Formula	Space group	Case	Functional	Remark	Average DOS within approximately ±0.4 eV of the Fermi level [states/eV per atom]
Al₃Ag	Pm3̄m, cubic	neutral Ag_Al, 32-atom cell	DFT (PBE)	doubtful	0.361